Simulation summary

orthorhombic Ta3Ru (space group No. 71) | r2SCAN meta-GGA | total magnetic moment per atom 0.00 μ_B/atom
tetragonal Tl2Cd13Te16 (space group No. 115) | r²SCAN+rVV10 | total magnetic moment per atom 0.00 μ_B/atom
triclinic Ca3V12O29(BO3) (space group No. 1) | HSE06 hybrid DFT (remark: the magnetic order is undecided) | total magnetic moment per atom 0.10 μ_B/atom
monoclinic TiWSbAs3 (space group No. 12) | r2SCAN meta-GGA | total magnetic moment per atom 0.00 μ_B/atom
tetragonal Fe13Ir3 (space group No. 123) | r2SCAN meta-GGA | total magnetic moment per atom 2.42 μ_B/atom
Li4Ba2CaSi2N6 (space group C2/m) | r2SCAN meta-GGA | total magnetic moment per atom 0.00 μ_B/atom
monoclinic Zn2Al2S5 (space group No. 4) | r2SCAN meta-GGA | total magnetic moment per atom 0.00 μ_B/atom
rhombohedral AlSiTe (space group No. 166) | r²SCAN+D4 | total magnetic moment per atom 0.00 μ_B/atom
monoclinic Mg4Ni3Ga2O10 (space group No. 12) | HSE06 hybrid DFT | total magnetic moment per atom 0.00 μ_B/atom
triclinic Sr7LaIr4Ta4O24 (space group No. 1) | r2SCAN meta-GGA | total magnetic moment per atom 0.00 μ_B/atom
CdInI3 (space group Pmma) | optB88-vdW | total magnetic moment per atom 0.00 μ_B/atom
tetragonal ScCoC2 (space group No. 129) | r2SCAN meta-GGA | total magnetic moment per atom 0.00 μ_B/atom